Computed values

| Compound | Case | Theory | Remark | Result |
|---|---|---|---|---|
| amorphous SiO2 with 4.1 OH/nm² | reaction Ru(PhEt)(Et-chd) → Ru(PhEt)* + Et-chd (Ru(PhEt)(Et-chd) = (1-ethyl-1,4-cyclohexadiene)(ethylbenzene)ruthenium) at a full inhibitor layer of acetic acid (bound by AcOH + OH* → C2H3O2* + H2O; 3.4 per nm²), less one molecule per cell,, 1.45 nm² of surface per supercell | r²SCAN+rVV10 | not checked against measurements; crowded by its periodic images; from a constrained structure, not a true saddle; one patch of a glass that a learned potential made; the constraint may raise the top; the slab has a lower form; the true top may be higher | ΔE‡ (from the adsorbed state) 2.58 eV |
| H-terminated Si(111) except at the reaction site | reaction SiH4(g) → SiH3* + H* (dissociative adsorption) at two neighbouring top atoms (bare Si and bare Si), slab model with a 1.15 nm² lateral cell | RPBE//r²SCAN+rVV10 | r2SCAN+rVV10 missed its lab check on barriers | transition-state energy relative to the adsorbed state 0.08 eV; ΔETS with reactants at infinite separation as reference 0.19 eV; reverse barrier 2.24 eV; overall energy barrier (largest rise from any state to a later one) 0.19 eV |
| amorphous Si3N4 with surface densities of 4.3 NH2 and 4.3 NH per nm² | reaction CF3COOH → O2CCF3* + H* (opening one of the surface's Si-N bonds), 1.16 nm² of surface per supercell | rev-vdW-DF2//r²SCAN+rVV10 | r2SCAN+rVV10 missed its lab check on barriers; its edge-sharing tetrahedra may be unusually reactive; one patch of a glass that a learned potential made; the slab has a lower form | ΔE‡ (from the adsorbed state) 0.01 eV; ΔE‡ relative to the separated reactants -0.84 eV; largest barrier from any local minimum along the path 0.45 eV |
| Si0.5Ge0.5(100)(2×1) with one F per dimer atom | etch step (*Si)2GeF2 + F(g) → (*Si)GeF3 + *Si• (F• breaking the Ge-Si back bond, from the Ge side; once the site has reacted with 1 F2), Ge site with initial d(Ge–F) = 1.72, 1.77 Å and d(Ge–Si) = 2.39, 2.40 Å, 1.22 nm² supercell | r²SCAN+rVV10 | this method missed its lab check on barriers; a barrierless path may exist; a lower path may exist; its electronic state is in doubt; one random arrangement of the alloy; semilocal DFT tends to lower or remove radicals' barriers; the etchant has already bound at the start; the path was followed in a higher electronic state; the saddle may be that of another motion | energy barrier from the start of the reaction path 0.44 eV |